Computed values

r²SCANh predicts that Cd2STe (P3m1) has a formation energy of -0.7 eV atom⁻¹. DFT-r2SCAN gives In6MoO12 (R-3) a formation energy of -1.9 eV atom⁻¹. DFT-r2SCAN gives Be8CaN6 (C2/m) a formation energy of -1.2 eV atom⁻¹. DFT-r2SCAN predicts that CaGe3O12Ti4 (R-3) has a formation energy of -2.7 eV atom⁻¹. DFT-r2SCAN predicts that AlHfLaO6Sr (R3) has a formation energy of -3.6 eV atom⁻¹. DFT-r2SCAN predicts that CaO9Si4 (C2/m) has a formation energy of -3.0 eV atom⁻¹. DFT-r2SCAN predicts that TaS (P-6m2) has a formation energy of -0.8 eV atom⁻¹. DFT-r2SCAN gives Fe3Sb (P63/mmc) a formation energy of 0.1 eV atom⁻¹. DFT-r2SCAN predicts that LaNiO2 (P4/mmm) has a formation energy of -2.5 eV atom⁻¹. DFT-r2SCAN predicts that Co3Pt4 (R-3m) has a formation energy of -0.1 eV atom⁻¹. DFT-PBEsol predicts that BNTi3 (Cmcm) has a formation energy of -1.2 eV atom⁻¹. r²SCANh gives N12ReSc4Y7 (P3m1) a formation energy of -1.8 eV atom⁻¹. r²SCAN+rVV10 predicts that IrRhTa2Te4 (P-1) has a formation energy of -0.4 eV atom⁻¹. DFT-r2SCAN predicts that AsGd16O40Si7 (P1) has a formation energy of -3.5 eV atom⁻¹. DFT-r2SCAN predicts that Cs2PbHf2O6 (P21) has a formation energy of -2.7 eV atom⁻¹. r²SCAN+rVV10 gives BaPtSb (P-6m2) a formation energy of -1.1 eV atom⁻¹.